Simulation summary

| Formula | Space group | Functional | ΔEf [eV/atom] |
|---|---|---|---|
| ZnGeSe2 | P3m1, trigonal | r²SCAN+rVV10 | -0.45 |